compound, case, method, remark, initial-state Ga 1s binding-energy shift (relative to its element's mean in the defect-free film) [eV], initial-state Ga 1s binding-energy shift (relative to the same atom without the defect) [eV]
amorphous GaZnO_x (Ga/Zn = 5/1), "Ga atom (bonded to 4 O; 2.56 Å from the defect) at an O vacancy (charge +2; the missing O was bonded to 2 Ga and 1 Zn; nearest metals Zn at 2.1 Å, Ga at 2.4 Å, Ga at 2.6 Å, Ga at 2.9 Å and Ga at 3.2 Å)", r2SCAN meta-GGA, "not checked against measurements; a learned potential made the glass; without the cell's charged background, about 0.2 eV higher per unit of positive charge; with the core hole its sign may differ", 0.51, 0.70
"In-Ga-Zn oxide (amorphous, 1:3:6 metal atomic ratio)", "Ga atom (with a share of the trapped electrons; neighbours O at 1.91, 1.93 and 1.96 Å; nearest metal Zn at 2.55 Å; 1.65 Å from the defect) at an O vacancy with one H 2.5 Å away (charge -1; as H on metal; the missing O was bonded to 1 Ga and 2 Zn; the metals nearest to the vacant site are Zn at 1.3 Å, Ga at 1.7 Å, Ga at 2.8 Å, Zn at 2.9 Å and Zn at 3.4 Å)", r2SCAN meta-GGA, "not checked against measurements; a learned potential made the glass; metals trap two of the electrons, and in HSE06 such forms are almost never as stable as charge +1; without the cell's charged background, about 0.2 eV higher per unit of positive charge; with the core hole its sign may differ", 0.00, 0.60